When AgCuAl2S4 [I-42m, tetragonal] (+1.5% biaxial strain in (001), no Poisson relaxation) is calculated with HSE, the computed bandgap energy is 2.48 eV.

When PbAt2 [R-3m, rhombohedral] is calculated with DD-r²SCANH, the computed bandgap energy is 2.52 eV.